First-principles data

1. Sc2GaN3 [Immm]: PET-OMat-S (machine-learned potential) compression modulus 194 GPa
2. Sn₃TaSe₈, 2D slab: DFT-r2SCAN a 6.662 Å, lattice constant b 7.635 Å, out-of-plane distance between the outermost atoms 3.153 Å
3. B3 AlAs, Sb incorporated on the As sublattice, 1-in-16 replacement: DFT-PBE a 5.764 Å, ⟨dNN⟩ (dopant site, 4-fold coordination) 2.633 Å, relative variation of the volume per atom 1.587 %
4. Hf₅Ge₃ [P6₃/mcm], Al incorporated on the Ge sublattice, 16.7% Al-doped: optB88-vdW mean density of states in a window of roughly ±0.4 eV centred on EF 0.529 states/eV per atom